Computed values

Crystal	Symmetry	Functional	Result
Sr2OsH6	Fm-3m, #225	r2SCAN	Sr root mean square displacement (1D RMSD) at 298 K 0.090 Å; Os root mean square displacement (1D RMSD) at 298 K 0.074 Å; H root mean square displacement (1D RMSD) at 298 K 0.158 Å
Mg6Ni16As7	Fm-3m, #225	r2SCAN	Mg root mean square displacement (1D RMSD) at 298 K 0.093 Å; Ni root mean square displacement (1D RMSD) at 298 K 0.085 Å; As root mean square displacement (1D RMSD) at 298 K 0.074 Å